Within optB88-vdW//rev-vdW-DF2, the reaction IrCp(CO)2* + H* → Ir(CO)2* + CpH* on Ir(100) (remark: this method puts whole depositions too far uphill; an adsorbate's ring lies on the surface, and has nearly left its metal) is found to have a reaction energy for separately adsorbed reactants and products of -0.05 eV.
the formation of CO* and adsorbed atomic carbon from CCO* on molybdenum (321) precovered with O at an areal density of 18.9 at./nm² (1.11 nm² cell) was studied in r2SCAN+rVV10//rev-vdW-DF2 (remark: not checked against measurements; the surface itself rearranges; the layer rearranges into a lower form than its reference; an adsorbed state may be short-lived; the layer rearranges into a higher form than its reference, and a lower one may exist; the layer has a lower arrangement that the search missed; may include a further rebuilding of the surface), where its reaction energy for separately adsorbed reactants and products equals -1.85 eV.
Within RPBE//rev-vdW-DF2, CCHCC* dissociation into CCHC* and C* on Si-terminated HfSi(210), cell axes b < c < a (remark: not checked against measurements; the surface itself rearranges) is found to have a reaction energy for separately adsorbed reactants and products of 0.38 eV.
bond cleavage in CH3OH* yielding CH3O* and H* on the (211) facet of Rh after preadsorption of 1.7 C5H4Et per nm² (1.78 nm² cell) was studied in rev-vdW-DF2 (remark: not checked against measurements), where its reaction energy for separately adsorbed reactants and products equals -0.51 eV.